DFT results

[HSE] Pb2Sr3Ba3SbGe3 (space group C2, monoclinic), (010) biaxial strain, ε_∥ = +2%, ε_⊥ = 0: calculated band gap = 0.0 eV
[HSE] ZrPbP2O8 (space group C2/m, monoclinic): density = 4.701 g/cm³, mean distance to the nearest neighbour = 1.655 Å, lattice constant a = 8.479 Å, lattice constant b = 5.344 Å, lattice constant c = 7.615 Å, β of the conventional cell = 90.89 °
[r²SCAN] W3C2 (space group Cmcm, orthorhombic) (remark: without LO-TO splitting): top optical phonon = 735 cm⁻¹
[PET-OMat-S (machine-learned potential)] IrAgCo4 (space group P4/mmm, tetragonal) (remark: without LO-TO splitting): top optical phonon = 245 cm⁻¹
[r2SCAN+rVV10] Pt2MoSe3Te3 (space group P3m1, trigonal): energy of formation = -0.3 eV per atom
[GGA-PBEsol] CaI2 (space group Pnma, orthorhombic): bulk modulus = 12 GPa
[HSE] ZrFeBiSrO6 (space group R3, rhombohedral) (remark: not the ground state): density = 6.745 g/cm³, mean distance to the nearest neighbour = 2.087 Å, lattice constant a = 5.685 Å, lattice constant c = 14.24 Å, mean distance from the Zr site to its 6 nearest neighbours = 2.103 Å
[DFT-LDA] KBa2O6Br (space group Fm-3m): energy of formation = -1.9 eV per atom
[HSE] FeIr4Mg3 (space group P4/mmm): bulk modulus = 180 GPa
[HSE06+D3] C6H14O5 (space group C2), at 3 GPa: lattice constant a = 10.32 Å, lattice constant b = 7.081 Å, lattice constant c = 4.796 Å, density = 1.641 g/cm³, mean distance to the nearest neighbour = 1.048 Å
[WC] GaPtMg (space group P-6m2, hexagonal) (remark: doubtful: it includes the strain energy of another functional's geometry): energy relative to the I4mm structure = -28.09 meV/atom
[HSE] MoY3O6 (space group R-3, rhombohedral), (10-10) biaxial strain, ε_∥ = +3%, ε_⊥ = 0 (remark: doubtful: a missing or small moment may come from starting with too little spin, or none): calculated band gap = 1.2 eV